First-principles data

Formula	Symmetry	Case	Method	Remark	Principal ⁶⁹Ga hyperfine value (smallest in size) [MHz]	Principal ⁶⁹Ga hyperfine value (middle in size) [MHz]	Principal ⁶⁹Ga hyperfine value (largest in size) [MHz]
wurtzite GaN	P6_3mc	Ga-on-N antisite, charge +1, spin 3/2, about C3v symmetry, nucleus: Ga with 4 Ga at 2.33 to 2.34 Å, part of the defect and with the most spin	HSE06	the isotropic part lacks core polarization	-126	-127	-127